[r2SCAN+rVV10] Pm-3m BaSnO3(100) on Fm-3m MgO(100): work per unit area to separate the interface into two free surfaces = 2.42 J m-2, shortest film–substrate distance = 2.11 Å, interface dipole potential = 0.515 eV
[r2SCAN+rVV10] Ni₃Si(100) on top of SrTiO₃(100) (remark: this method failed a lab check: work of separation): work per unit area to separate the interface into two free surfaces = 2.38 J m-2
[r2SCAN+rVV10] SrTe(100) on top of TiO₂(100) (P4₂/mnm): work per unit area to separate the interface into two free surfaces = 0.709 J m-2, shortest film–substrate distance = 2.45 Å, interface dipole potential = -1.02 eV
[r2SCAN+rVV10] P4/nmm ZrSiS(001) on P-3m1 MgBr2(0001) (remark: this method failed a lab check: work of separation): work per unit area to separate the interface into two free surfaces = 0.217 J m-2